We ran PBEsol on MoCu3S4 (Ima2, orthorhombic) and found that its enthalpy of formation is -0.27 eV/atom.

We ran MS-B86bl on ordered TiCo2Ga0.5Al0.5 (I-4m2, tetragonal) (remark: doubtful: it includes the strain energy of another functional's geometry) and found that its enthalpy of formation is -0.55 eV/atom.

When La2InO2 (I4/mmm, tetragonal) is calculated with r2SCAN, the enthalpy of formation is -2.62 eV/atom.

We ran SCAN+rVV10 on Cr2NiAu (P4/mmm) (remark: doubtful: it includes the strain energy of another functional's geometry) and found that its enthalpy of formation is 0.02 eV/atom.

We ran rev-vdW-DF2 on Ti2SnPtS8 (P3m1, trigonal) and found that its enthalpy of formation is -0.96 eV/atom.

We ran r2SCAN on AuIn2SnBi (P3m1, trigonal) and found that its enthalpy of formation is -0.04 eV/atom.

When ordered Sr2InCu3Sn1.5Ge2.5 (Fmm2, orthorhombic) is calculated with PET-MAD-S 1.6 (machine-learned potential), the enthalpy of formation is -0.38 eV/atom.

We ran PBEsol on ordered In0.5Al0.5P0.5Sb0.5 (P-4m2, tetragonal) and found that its enthalpy of formation is -0.17 eV/atom.

When ordered Ba0.8Ca0.2O (I4/m, tetragonal) is calculated with PBEsol+D3, the enthalpy of formation is -2.94 eV/atom.

When WAlO4 (P21/c, monoclinic) is calculated with vdW-DF2 (remark: doubtful: it includes the strain energy of another functional's geometry), the enthalpy of formation is -2.71 eV/atom.

When NbNi2Al3 (P4/mmm, tetragonal) is calculated with PBEsol, the enthalpy of formation is -0.57 eV/atom.

When Cs2SnCl3Br (I4mm, tetragonal) is calculated with PBEsol, the enthalpy of formation is -1.61 eV/atom.

We ran PET-MAD-S 1.6 (machine-learned potential) on La4PtSeS2 (Imma, orthorhombic) (Imma ordered phase, 62% dissimilar pairs) and found that its enthalpy of formation is -2.11 eV/atom.

When V3MoN2 (P3m1, trigonal) is calculated with r2SCAN, the enthalpy of formation is -0.81 eV/atom.

When FeTi2Ga2 (P4/mbm, tetragonal) is calculated with MS-PBEl, the enthalpy of formation is -0.38 eV/atom.

We ran PBEsol on Sr2MgSO6 (Fm-3m, cubic) and found that its enthalpy of formation is -2.32 eV/atom.